formula & system & method & remark & result \\
\hline
N_O-H complex near the a-Al2O3/a-InGaZnO4 interface & 6.6 angstroms inside the InGaZnO4 (amorphous) from interface 2 & r2SCAN & one site in one model; the passivant doesn't stay bonded at the defect; its depth differs with its charge; this method missed its lab check & bond length O-H (q = +6) 0.976 angstrom; ωe of the O-H stretch, charge state +6 3555 cm-1; anharmonic O–H stretch-mode frequency at charge state +6 3341 cm-1; harmonic O-D bond-stretching wavenumber, charge state q = +6 2588 cm-1; anharmonic O–D stretching-mode wavenumber (q = +6) 2475 cm-1 \\
N vacancy with added H and F near the interface of Al2O3 on GaN(0001) & 1.5 Å deep in GaN, interface 1, Ga-face (0001) GaN/Al2O3 & r2SCAN & one site in one model; its depth differs with its charge; this method missed its lab check & bond length O-H (q = +3) 0.972 angstrom; ωe of the O-H stretch, charge state +3 3657 cm-1; anharmonic O–H stretch-mode frequency at charge state +3 3481 cm-1; harmonic O-D bond-stretching wavenumber, charge state q = +3 2662 cm-1; anharmonic O–D stretching-mode wavenumber (q = +3) 2568 cm-1 \\
C on O's site with added H near the interface of amorphous HfO2 on amorphous In2O3 & 6.4 Å into the amorphous In2O3 from interface 1 & r2SCAN & one site in one model; this method missed its lab check & bond length O-H (q = +7) 0.982 angstrom; ωe of the O-H stretch, charge state +7 3374 cm-1; anharmonic O–H stretch-mode frequency at charge state +7 3072 cm-1; harmonic O-D bond-stretching wavenumber, charge state q = +7 2456 cm-1; anharmonic O–D stretching-mode wavenumber (q = +7) 2298 cm-1 \\
W_Ga-H complex near the a-Al2O3/a-InGa3Zn2O8 interface & 6.4 angstroms inside the InGa3Zn2O8 (amorphous) from interface 1 & r2SCAN & one site in one model; this method missed its lab check & bond length O-H (q = +4) 0.973 angstrom; ωe of the O-H stretch, charge state +4 3553 cm-1; anharmonic O–H stretch-mode frequency at charge state +4 3306 cm-1; harmonic O-D bond-stretching wavenumber, charge state q = +4 2587 cm-1; anharmonic O–D stretching-mode wavenumber (q = +4) 2457 cm-1 \\
C_O-H complex near the a-HfO2/a-InGaZnO4 interface & 6.1 angstroms inside the InGaZnO4 (amorphous) from interface 1 & r2SCAN & one site in one model; the passivant doesn't stay bonded at the defect; its depth differs with its charge; this method missed its lab check & bond length O-H (q = +7) 0.982 angstrom; ωe of the O-H stretch, charge state +7 3474 cm-1; anharmonic O–H stretch-mode frequency at charge state +7 3245 cm-1; harmonic O-D bond-stretching wavenumber, charge state q = +7 2529 cm-1; anharmonic O–D stretching-mode wavenumber (q = +7) 2408 cm-1 \\
V_O–H pair near the SiO2/GaN heterointerface on the polar faces & interface 2 between GaN (N face, (000-1)) and amorphous SiO2, 1.4 Å into the SiO2 & r2SCAN & one site in one model; the passivant doesn't stay bonded at the defect; this method missed its lab check & bond length O-H (q = +3) 1.042 angstrom; ωe of the O-H stretch, charge state +3 2329 cm-1; anharmonic O–H stretch-mode frequency at charge state +3 1786 cm-1; harmonic O-D bond-stretching wavenumber, charge state q = +3 1696 cm-1; anharmonic O–D stretching-mode wavenumber (q = +3) 1389 cm-1 \\